First-principles data

| crystal | space group | case | functional | net spin moment of the cell [μB] | largest spin moment on one atom [μB] |
|---|---|---|---|---|---|
| Ni2GeO4 | Fd-3m | Ga substituting for Ge, 1 in 4 | DFT (r2SCAN) | 15 | 1.611 |
| C3GeO8 | C2, No. 5 | B-for-C substitution (site 2 of 2), site fraction 1/6 | DFT-PBEsol | 0.999 | 0.121 |